Compound; Symmetry; System; Theory; Remark; Principal ¹¹B hyperfine coupling constant of smallest magnitude [MHz]; Principal ¹¹B hyperfine coupling constant with the second-largest absolute value [MHz]; ¹¹B hyperfine tensor eigenvalue of largest magnitude [MHz]; Core spin-polarisation contribution to the ¹¹B Fermi contact term [MHz]
h-BN; P63/mmc; H_i center, at the measured lattice, charge 0, spin 1/2, about C3v symmetry, nucleus: B with 3 N at 1.44 to 1.45 Å, 2.43 Å from the atom with the most spin, mean of 3 alike; HSE06; "this charge is never the stable one; in a test radical the isotropic part was over 25% off the all-electron value"; 0.97; -1.91; -2.84; -0.21
4H-SiC; -; B_i center, 4H polytype, charge 0, spin 1/2, about Cs symmetry, nucleus: B with 1 C at 1.39 Å and 2 Si at 1.87 to 1.90 Å, part of the defect, 1.39 Å from the atom with the most spin; HSE06; "this charge is never the stable one; in a test radical the isotropic part was over 25% off the all-electron value"; -6.54; -24.6; -31.3; -7.22